tetragonal Ru$_5$ZnAl$_7$ [P4/nmm]
functional: r2SCAN
formation energy: -0.7 eV per atom